DFT results

## In3SbSeS (Cmcm)
PET-OMAD-S (machine-learned potential) results
shear modulus (Hill average): 22.50 GPa
Young's modulus (Hill average): 59.35 GPa
highest zone-centre vibration of the computed cell: 223.2 cm⁻¹
Poisson's ratio (Hill average): 0.319
longitudinal speed of sound in a polycrystal: 3.615 km/s
transverse speed of sound in a polycrystal: 1.863 km/s

## HfS2 (P21/c)
PBEsol results
remark: doubtful
mean electronic relative permittivity: 11.65
long-wavelength refractive index (mean over directions): 3.414
measured: HfS2 (P-3m1): electronic permittivity = 6.2 (in the basal plane, infrared reflectivity), refractive index = 2.49

## Zr3N4 (R-3m)
HSE06 results
calculated band gap: 1.93 eV
measured: Zr3N4 (phase not stated): band gap = 2.2 eV (approximate value)

## HgGa2Se2 (R-3m)
r2SCAN results
mean electron mass: 0.16 electron masses